According to HSE06, 2-MnP4 (P-1) has a calculated minimum direct band gap of 1.747 eV. As measured, MnP4 (monoclinic 8-layer (8L), C2/c) has a band gap of 0.28 eV (single crystal, thermal gap, twice the resistivity activation energy, resistivity vs temperature).
According to vdW-DF-cx, Hf$_2$ZrS$_2$Se$_4$ (No. 156) has a calculated minimum direct band gap of 1.015 eV.
According to SCAN+rVV10, TiAs$_2$O$_6$H$_2$ (No. 147) has a calculated minimum direct band gap of 3.520 eV.
According to optPBE-vdW, C$_2$HgN$_2$S$_2$ (No. 12) (pressure: 2 GPa) has a calculated minimum direct band gap of 2.102 eV.
At the HSE06 level, Sr$_2$CuO$_2$Cl (No. 166) shows a calculated minimum direct band gap of 4.223 eV.
At the rev-vdW-DF2 level, Cd$_4$ZnS$_4$Se (No. 160) ((0001) plane strained biaxially by +3.6%, remaining dimensions unchanged) shows a calculated minimum direct band gap of 0.674 eV.
According to HSE06, ScAlN$_2$ (No. 115) (pressure: 2 GPa) has a calculated minimum direct band gap of 4.204 eV.
At the r2SCAN+rVV10 level, InMoO$_4$F (No. 12) (-1.5% [001] uniaxial strain) (remark: doubtful: it relaxed to a cell whose proportions differ from the given one's by over 8%) shows a calculated minimum direct band gap of 4.429 eV.
At the SOGGA11-X level, LiSr4B3N6 (Im-3m) (on the lattice of LiCa4B3N6) shows a calculated minimum direct band gap of 6.479 eV.
At the r2SCAN+rVV10 level, ZrTiGeS$_6$ (No. 156) shows a calculated minimum direct band gap of 0.762 eV.
According to PBE0, SnHf$_2$SiO$_8$ (No. 10) has a calculated minimum direct band gap of 4.763 eV.
According to GW (G₀W₀@PBEsol), SiBr$_4$ (No. 121) (pressure: 1 GPa) has a calculated minimum direct band gap of 6.894 eV.